Computed values

With r2SCAN+rVV10, we obtain for octafluorocyclobutane adsorbed on amorphous SiO2 with 4.1 Si-CH3 per nm² (intact molecule, surface coverage 0.69 nm^-2) (remark: one small patch, and a learned potential made the glass) a d$_{min}$(F_ads···Si_surf), nonbonded of 3.21 Å.